Computed values

compound; space group; case; functional; remark; result
Pca2_1 HfO2 (100) slab in vacuum (6 cation layers); -; polar axis c, with 1 × (O replaced by NH) on each face per 25 Å² cell; r2SCAN+rVV10; "not checked against measurements; sensitive to the arrangement of H"; "magnitude of the vacuum potential step across the slab 0.00 eV; IE shift vs. bare film (from bulk E_v, avg. of both faces) -1.11 eV"
TMS-functionalized α-cristobalite SiO2(101) with 2.4 O-TMS and 2.4 OH per nm²; -; "N atom (in C2H6N; bonded to 2 C, and to Si of the surface) of reacted Sn(NMe2)4 (split into C4H12N2Sn (with no bond to the surface), C2H6N (on Si) and C3H9N (with CH3 from the slab, with no bond to the surface)), coverage 0.61 per nm²"; r2SCAN ΔSCF on r2SCAN+rVV10 geometries; "not checked against measurements; one of several forms of this termination; other products may be lower"; "shift in N 1s binding energy from that of N bonded to 2 C and Sn in tetrakis(dimethylamido)tin(IV) vapour -0.59 eV; initial-state shift ΔE_init(N 1s) relative to N bonded to 2 C and Sn in a free Sn(NMe2)4 molecule -0.06 eV; final-state (screening) part of the N 1s shift (relative to N bonded to 2 C and Sn in gaseous Sn(NMe2)4) -0.53 eV"
non-crystalline InGaZnO4; -; "H atom (neighbours In at 1.86 Å (which has 4 O), In at 2.19 Å (5 O); nearest O at 2.47 and 2.50 Å) at interstitial H (charge -1; as H on metal; nearest metals In at 1.9 Å, In at 2.2 Å, Ga at 2.6 Å, Ga at 2.6 Å and Zn at 2.8 Å)"; r2SCAN; "such values missed their lab check, which had only other elements; a learned potential made the glass; usually not the lowest form at this charge"; "²H C_Q 0.032 MHz; quadrupolar asymmetry parameter η_Q 0.35"
Cu2O(100) with a bridging OH density of 5.6 nm⁻², as a model of the native oxide on Cu; -; "HfCl4 adsorbed on a full inhibitor layer of (dimethylamino)trimethylsilane (bound by SiMe3(NMe2) + H* → SiC3H9* + C2H7N; 2.8 per nm²), 1.43 nm² cell"; HSE06-D3(BJ)//r2SCAN+rVV10; not checked against measurements; adsorption energy for molecular (undissociated) adsorption, negative if favourable -0.49 eV
TiCl4 on fluorinated r-TiO2(110) with terminal and bridging F densities of 5.2 and 5.2 nm⁻²; -; coverage 0.87 per nm², intact; r2SCAN+rVV10; the surface is metastable, as it has a lower form; "deformation energy of the substrate 0.01 eV; distortion energy of the adsorbate, E_dist,ads 0.02 eV; interaction energy of adsorbate and substrate frozen in their adsorbed geometries -0.41 eV; nonlocal vdW term of the adsorption energy -0.29 eV; change in zero-point vibrational energy on adsorption 0.01 eV; highest harmonic wavenumber of the adsorbate 499 cm⁻¹"
hexagonal La2O3; P-3m1, #164; Mn_La, net spin 1 μB at charge +3 and 2 μB at charge +2; HISS + one-dimensional multiphonon theory with HSE06 coupling; "the spin is unsure; may be a broken-symmetry spin state; the host also self-traps holes; such values missed their lab check badly, and real capture can be far faster"; direct multiphonon hole capture cross-section at 300 K, charge state +2 2.4e-18 cm²
a-In–Ga–Zn–O with cation ratio In:Ga:Zn = 2:1:1; -; "O atom (bonded to 4 In; 3.12 Å from the defect) at an O vacancy (charge 0; the missing O was bonded to 1 In, 1 Ga and 1 Zn; nearest metals Zn at 1.5 Å, Ga at 1.7 Å, In at 2.1 Å, Ga at 2.9 Å and Zn at 3.5 Å)"; r2SCAN; "not checked against measurements; a learned potential made the glass; with the core hole its sign may differ"; "O 1s BE shift (initial state only) vs. mean O BE of the defect-free film -0.46 eV; initial-state contribution to the O 1s binding energy shift, referenced to the same atom with no defect present -0.06 eV"
As on S's site in free-standing monolayer 1T-HfS2; -; -; HSE06; such values missed their lab check; "(0/−) charge transition level above the VBM 0.92 eV; (0/−) charge transition level below the CBM 1.26 eV; (0/-1) transition level referenced to vacuum -6.14 eV"
the gas-phase dissociative ionization e⁻ + BMe(NEtMe) → B(NEtMe) + CH3⁺ + 2 e⁻; -; -; B2GP-PLYP-D3(BJ)//ωB97X-D3(BJ); not checked against measurements; minimum energy thermochemically required for the reaction at 0 K 12.70 eV
otherwise hydrogen-covered silicon (001)-(2×1) surface; -; "reaction SiH2CH3* + H* → SiH2* + CH4(g) (elimination from an adsorbed fragment; the group's CH3 leaves with the other site's H) at neighbouring atoms of two dimers in one row (Si-SiH2CH3 and Si-H), 2.36 nm² cell"; rev-vdW-DF2//r2SCAN+rVV10; not checked against measurements; reaction energy to the separated products at the best site found 0.91 eV
bare AlN(10-10); -; "Al atom (in AlCl2; bonded to 2 Cl, and to 2 N and Al of the surface) of reacted AlCl3 (split into AlCl2 (on Al and N) and Cl (on Al)), coverage 1.08 per nm²"; HSE06 ΔSCF on r2SCAN+rVV10 geometries; "its lab check passed, but had no case like this; its calibration, in a metal, may not carry over; other products may be lower"; Al 2p3/2 core-electron binding energy (CEBE) from the adsorbate-free substrate's vacuum level on a scale anchored to one measured line 79.80 eV
Cl-transfer step from adsorbed SiHCl3 to the Mo(110) surface, SiHCl3* → SiHCl2* + Cl*; -; -; harmonic transition-state theory on r2SCAN+rVV10//rev-vdW-DF2; "the same calculation in rev-vdW-DF2 missed its lab check on barriers; the path may rise further; it probably has a faster way to split; only an estimate, as no saddle converged; further bonds break past the saddle"; "log10 k_fwd (s⁻¹) at 200 °C 10.4; log10 k_fwd (s⁻¹) at 300 °C 10.8; log10 k_fwd (s⁻¹) at 400 °C 11.0; log10 k_b (s⁻¹ per site, unit coverages) at 300 °C -15.3; log10 of the reactive sticking coefficient at 300 °C -0.1"
Si dangling bond bonded to two C atoms and one N atom near the interface between nitrided SiO₂ and 4H-SiC(112̄0); -; 0.6 Å into the 4H-SiC from interface 2, total charge 0, reaction: Si• + H2O → Si-OH + H; LC-ωPBE; "one path at one site in one model; the bonds that change differ from those named; an end point may not be fully relaxed; the path dips below its start; the reactants have a lower arrangement; not checked against measurements"; "E_TS − E_IS 0.99 eV; energy change of the reaction (products minus reactants) -0.03 eV"
zinc-blende SiGe; F-43m; interstitial F, an ordered alloy, in its lowest form at each charge; HSE06; "the same atoms are lower as another defect; not checked against measurements"; "minimum principal component of the elastic dipole tensor, charge state +1, Fermi level at the valence band maximum (positive for expansion) 4.3 eV; intermediate principal double-force moment of the defect (elastic dipole, positive = expansive), charge +1, Fermi level at the top of the valence band 4.3 eV; largest eigenvalue of the defect force-dipole tensor at charge +1, with the Fermi level at the valence band edge (positive when the defect expands the lattice) 17.2 eV"
Al0.67Sc0.33N (wurtzite), Mg content 4.17% and Hf content 4.17% of cation sites; -; stress-free, one quasi-random Al28Sc16Hf2Mg2N48 cell; HSE06; -; "ε_⊥^S (static, E ⊥ c) 9.40; static k value along c at fixed strain 13.44"
the reaction CC(C)O* → CCO* + C* on Ru(10-15); -; -; harmonic transition-state theory on rev-vdW-DF2; this method missed its lab check on barriers; "log10 k_fwd (s⁻¹) at 200 °C 5.2; log10 k_fwd (s⁻¹) at 300 °C 6.7; log10 k_fwd (s⁻¹) at 400 °C 7.7; log10 k_b (s⁻¹ per site, unit coverages) at 300 °C 0.1"
gaseous MoF2Cl2; -; name: dichlorodifluoromolybdenum; ωB97X-D3(BJ); -; "distance between the central Mo atom and a coordinating F atom 1.839 Å; distance between the central Mo atom and a coordinating Cl atom 2.233 Å; Cl–Mo–Cl angle 103 degrees; narrowest Cl–Mo–F angle 109 degrees; max. bond angle Cl-Mo-F 110 degrees; F–Mo–F angle 115 degrees"
w-Al0.75Sc0.25N:Y with Y at 16.7% of cation sites; -; (0001) film at +1% biaxial strain, one quasi-random Al28Sc12Y8N48 cell; LDA; not checked against measurements; piezoelectrically stiffened longitudinal sound velocity along the c axis 7.81 km/s
gaseous ScCl3(SMe2)⁺; -; doublet, cation of: trichloro(dimethyl sulfide)scandium; ωB97X-D3(BJ); -; "maximum Hirshfeld N_α − N_β on one Cl atom 0.25; Hirshfeld spin population on the dimethyl sulfide ligand 0.73"
splitting of the Ge-Ge bond by NH3 under aqueous conditions in the GeH2(GeH3)-GeH3 cluster representing germanium; -; 3 further explicit waters, etchant at 1 mol/L, direct path with no adduct; ωB97M-V/C-PCM//B3LYP-D4; this method missed its lab check; "free energy of the pre-reaction complex with respect to the isolated reactants at 25 °C 42.2 kJ/mol; Gibbs energy of the first intermediate relative to the separated reactants (with the bond broken and a new group on the center, 25 °C) 147.7 kJ/mol; Gibbs free energy of the second intermediate (bond cleaved, new group on the central atom) relative to the separated reactants at 25 °C 141.1 kJ/mol; Gibbs free energy of TS3 (H transfer) relative to the separated reactants at 25 °C 159.5 kJ/mol; ΔG of the product complex vs. separated reactants (25 °C) 64.4 kJ/mol"
clean TiN(100); -; MoO2Cl2 adsorbed, 1.16 nm² cell; transition-state theory on r2SCAN+rVV10; not checked against measurements; "Arrhenius desorption activation energy of the intact molecule at 250 °C 4.77 eV; log10 of the prefactor of molecular desorption in s⁻¹ at 250 °C 18.8; base-10 logarithm of the rate constant for desorption of the intact molecule in s⁻¹ at 150 °C -38.0; base-10 logarithm of the rate constant for desorption of the intact molecule in s⁻¹ at 250 °C -27.1; base-10 logarithm of the rate constant for desorption of the intact molecule in s⁻¹ at 350 °C -19.8; base-10 logarithm of the rate constant for desorption of the intact molecule in s⁻¹ at 450 °C -14.5"
gas-phase reaction Sr(dmamp)2 → Sr(dmamp) + dmamp; -; dmamp: 1-dimethylamino-2-methyl-2-propoxo; a collision-limit estimate on ωB97M-V//PBE0-D3(BJ); not checked against measurements; "upper bound on log10(k∞/s⁻¹) at 200 °C -27.3; upper bound on log10(k∞/s⁻¹) at 300 °C -18.8; upper bound on log10(k∞/s⁻¹) at 400 °C -12.8"
t-phase (P42/nmc) ZrO2 with Si dopants on 6.25% of cation sites filling adjacent cation planes in turn, planes normal to b in the polar phase; -; stress-free, Zr30Si2O64 cell; r2SCAN+rVV10; -; "density 5.981 g/cm^3; effective frequency of the polar phonons 249 cm⁻¹"
aqueous cleavage of the Si-O bond of Si(OH)3-OAl(OH)3⁻ (a cluster model of a silicate of Al) by OH⁻; -; 3 further explicit waters, etchant at 1 mol/L, associative path; ωB97M-V/SMD//B3LYP-D4; "this method missed its lab check; the change with temperature is unreliable; continuum solvation is poor at so high a charge; the metal has fewer neighbors than in many solids, so may react far more easily than its film; the metal may hold too few waters; forms with a further bridge, which can be much lower, were left out"; "activation free energy at 80 °C (largest rise from the reactants or any earlier minimum) 87.5 kJ/mol; log₁₀(k_TST/s⁻¹) per bond (80 °C, [etchant] = 1 M) -0.1"
the reactant complex of the gas-phase ligand exchange WF6 + AlCl3 → WClF5 + AlCl2F; -; singlet; ωB97M-V//ωB97X-D3(BJ); not checked against measurements; H − H(separated reactants) at 298 K -38.0 kJ/mol
CO2 adsorbate on a clean NiAl(110) substrate; -; coverage 1.08 per nm², intact; r2SCAN+rVV10; "this method missed its lab check; at best metastable, as a reacted form is lower in r2SCAN+rVV10"; adsorption energy (negative if bound) -0.82 eV
polar orthorhombic (Pca21) Hf0.5Zr0.5O2 with Ba on 3.12% of the cation sites and compensating vacancies on 1.56% of the O sites; -; (111) film at -3% biaxial strain, one quasi-random Zr16Hf15BaO63 cell, single domain, axis 1 the long one and 3 along the polarization as counted from fluorite; PBEsol; not checked against measurements; "e33 -2.56 C/m²; e31 -1.20 C/m²; e32 -2.23 C/m²; e15 -0.13 C/m²; e24 0.76 C/m²"
amorphous Si3N4 with 4.3 NH2 and 4.3 NH per nm²; -; "reaction N-H* + HfCl4 → N-HfCl3* + HCl at a full inhibitor layer of 2,2,6,6-tetramethyl-3,5-heptanedione (enol) (bound by Hthd + NH2* → C11H19O2* + NH3; 1.7 per nm²), less one molecule per cell,, 1.16 nm² cell, gas at 10 Pa"; transition-state theory on rev-vdW-DF2//r2SCAN+rVV10; "not checked against measurements; its edge-sharing tetrahedra may be unusually reactive; one patch of a glass that a learned potential made; the reference layer relaxed to a lower form; the slab has a lower form; with estimated vibrations"; "log10(r_net / s⁻¹) per site at 150 °C, competing reactions neglected -0.7; log10(r_net / s⁻¹) per site at 250 °C, competing reactions neglected 1.9; log10(r_net / s⁻¹) per site at 350 °C, competing reactions neglected 3.1"
a-In–Ga–Zn–O with cation ratio In:Ga:Zn = 2:2:1; -; "O atom (bonded to 2 Ga and 1 Zn; 2.88 Å from the defect) at interstitial H (charge -1; as H on metal; nearest metals Zn at 1.6 Å, In at 2.0 Å, In at 3.3 Å, Ga at 3.4 Å and In at 3.6 Å)"; HSE06 on r2SCAN geometries; "such values missed their lab check; a learned potential made the glass; usually not the lowest form at this charge; includes a lasting rearrangement of the glass; the sign means little, as η is near 1"; ¹⁷O quadrupolar coupling constant C_Q 5.15 MHz
reaction C6H6* → CHCHCHCHCHCH* on Al-terminated γ-TiAl(110); -; -; r2SCAN+rVV10//rev-vdW-DF2; "not checked against measurements; the slab's lower magnetic state isn't used"; reaction energy at infinite separation of the adsorbed species 0.36 eV
gaseous RuH⁺; -; quintet, cation of: ruthenium monohydride; ωB97X-D3(BJ); a ground state's spin is unsure; distance between Ru and H 1.643 Å
gaseous GeH2(vinyl); -; name: dihydrido(vinyl)germanium; ωB97X-D3(BJ); -; "distance between the central Ge atom and a coordinating H atom 1.539 Å; distance between the central Ge atom and a coordinating C atom 1.925 Å; narrowest C–Ge–H angle 110 degrees; max. bond angle C-Ge-H 112 degrees; H–Ge–H angle 112 degrees"